Simulation summary

* electron-impact dissociative attachment of LaI3 gas forming LaI2 and I⁻: CCSD(T)//ωB97X-D3(BJ) (remark: not checked against measurements) thermochemical threshold energy at 0 K 0.92 eV